{"compound": "FeCoAl2", "space_group": "P4/mmm", "system": "P4/mmm order with 67% unlike pairs", "method": "EAM (force field)", "relative energy vs. the P4/mmm ordering with 33% heteroatomic pairs [meV/atom]": -2.806}
{"compound": "Zr2MnCu", "space_group": "Immm", "method": "r2SCAN-L", "remark": "doubtful: it includes the strain energy of another functional's geometry", "relative energy vs. the P4/mmm ordering with 33% heteroatomic pairs [meV/atom]": 24.67}
{"compound": "Zr-Mn-Rh compound Zr2MnRh", "space_group": "Cmmm", "method": "MACE-MPA-0 (machine-learned potential)", "relative energy vs. the P4/mmm ordering with 33% heteroatomic pairs [meV/atom]": 17.59}